DFT results

When hexagonal TiRuP (P-62m, no. 189) (r²SCAN geometry) is calculated with r²SCAN + Boltzmann transport with a constant mean free path (remark: this method missed its lab check; a component's sign depends on the scattering that is assumed; so anisotropic that a polycrystal's value can lie far from the mean), the ordinary weak-field Hall coefficient at 295 K (negative if electron-like) (field along a) is 0.149 ×10⁻¹⁰ m³/C, the ordinary weak-field Hall coefficient at 295 K (negative if electron-like) (field along c) is 11.6 ×10⁻¹⁰ m³/C and the ordinary weak-field Hall coefficient at 295 K (negative if electron-like) (averaged over directions) is 3.96 ×10⁻¹⁰ m³/C.

We ran HSE06 on r²SCAN geometries on a Ga atom (neighbours O at 1.84, 1.85 and 1.88 Å; nearest metal Ga at 2.88 Å; 1.62 Å from the defect) with the most spin in its sphere at an O vacancy (charge +1; the missing O was bonded to 2 Ga and 1 Zn; nearest metals Ga at 1.6 Å, Zn at 2.0 Å, Ga at 2.5 Å, Zn at 2.9 Å and Ga at 3.1 Å) in amorphous oxide of Ga and Zn in the atomic ratio 2:1 (remark: not checked against measurements; a learned potential made the glass; this method's Ga and In couplings were 30 to 70% too small in two measured radicals; the isotropic part lacks core polarization; this form is never the stable one in HSE06) and found that its isotropic ⁶⁹Ga hyperfine coupling is 2528 MHz, its principal ⁶⁹Ga hyperfine value (smallest in size) is 2445 MHz, its principal ⁶⁹Ga hyperfine value (middle in size) is 2447 MHz and its principal ⁶⁹Ga hyperfine value (largest in size) is 2692 MHz.

When a N3≡Si• dangling bond near the Si3N4/GaN polar-face interfaces (Si3N4/GaN interface #2 (N-polar, (000-1)), 5.1 Å on the amorphous Si3N4 side) is calculated with HSE06 (remark: one site in one model; this method missed its lab check), the isotropic Si-29 hyperfine coupling of the atom with the most spin (charge state 0) is -834.5 MHz.

When the reaction Al(CH3)3* → Al(CH3)2* + CH3* on Al-terminated θ-CuAl2(001) precovered with 1.6 dmap per nm² (1.83 nm² cell, dmap: 1-dimethylamino-2-propoxide) is calculated with RPBE//rev-vdW-DF2 (remark: the layer rearranges into a higher form than its reference, and a lower one may exist; the clean surface's cell may differ in width; the top lies below the separated reactants or products), the energy of the transition state less that on the clean surface, both relative to the gas is 0.15 eV.

When the reaction C2H5* → CH3CH* + H* on Si-terminated MnP-type RhSi(011) (axes b < a < c) is calculated with r²SCAN+rVV10//rev-vdW-DF2 (remark: the same calculation in rev-vdW-DF2 missed its lab check), the activation barrier from the adsorbed reactant is 1.25 eV.

When an O atom (bonded to 3 Ga; 2.81 Å from the defect) at an O vacancy (charge 0; the missing O was bonded to 2 Ga; nearest metals Ga at 1.3 Å, Ga at 1.6 Å, Ga at 3.0 Å, Ga at 3.5 Å and Ga at 3.7 Å) in amorphous Ga2O3 is calculated with r2SCAN (remark: such values missed their lab check; a learned potential made the glass; includes a lasting rearrangement of the glass), the quadrupole coupling C_Q of ¹⁷O is 5.61 MHz and the field-gradient asymmetry η is 0.65.

We ran ωB97M-V//r²SCAN+rVV10 on the reaction Al* + 3 F* + 2 Ga(NMe2)3(g) → Al vacancy + AlF(NMe2)2(g) + 2 GaF(NMe2)2(g) at a top Al atom (originally bonded to 3 F and 3 O) on fluorinated α-Al2O3(0001), with 10.2 F per nm² (in a rebuilt form of the surface, 1.37 nm² cell) (remark: r2SCAN+rVV10 missed its lab check on which materials etch; the starting site has a lower form; the surface has many rebuilt forms, and lower ones may exist) and found that its overall reaction energy per atom removed is 5.14 eV.

When the GaCl + Cl⁻ channel of DEA to gaseous GaCl2 is calculated with CCSD(T)//ωB97X-D3(BJ) (remark: not checked against measurements), the thermochemical threshold energy at 0 K is -1.57 eV.

When the Al-vacancy pair (Al_Ti–Va_O) in anatase (TiO2) (charge +2, spin 1/2, about C1 symmetry, nucleus: O with 3 Ti at 1.90 to 2.03 Å, 2.7 Å from the atom with the most spin) is calculated with DD-PBE0 on HSE06 geometries (remark: the defect's images may have set the spin's place), the isotropic ¹⁷O hyperfine coupling a is -8.90 MHz, the axial ¹⁷O hyperfine coupling b (A∥ = a + 2b) is -8.63 MHz and the net spin on the atom (in its Voronoi cell) is 0.051 electrons.

We ran harmonic transition-state theory on r²SCAN+rVV10//rev-vdW-DF2 on bond scission in SiBrI2* yielding SiI2* + Br* on Si-terminated TiSi(210) (axes chosen so that b < c < a) (remark: the same calculation in rev-vdW-DF2 missed its lab check on barriers; no saddle was found on the path) and found that its log10 of the forward rate constant in s⁻¹ (200 °C) is 12.6, its log10 of the forward rate constant in s⁻¹ (300 °C) is 12.7 and its log10 of the forward rate constant in s⁻¹ (400 °C) is 12.8.

We ran PBEsol ΔSCF on HSE06 geometries on a Si atom (bonded to 3 O at 1.65 Å; 1.3 Å from the defect's centre; 0.8 Å into the amorphous SiO2 from the interface) at an O vacancy (charge 0; 0.4 Å into the amorphous Si3N4 from the interface) in a stack of SiO2 on Si3N4 (remark: atoms' shifts narrowly missed their lab check; one small model of the interface; the frozen core made Si's shifts 12% too large in test molecules) and found that its core-level Si 2p binding-energy shift (relative to the same atom without the defect) is -0.71 eV, its initial-state part of the Si 2p shift (relative to the same atom without the defect) is 0.03 eV and its final-state (screening) part of the Si 2p shift (relative to the same atom without the defect) is -0.74 eV.

When the gas-phase DEA channel HfF4(py) + e⁻ → HfF4⁻ + py (py: pyridine) is calculated with r²SCAN-D4//ωB97X-D3(BJ) (remark: not checked against measurements), the thermochemical threshold energy at 0 K is 0.68 eV.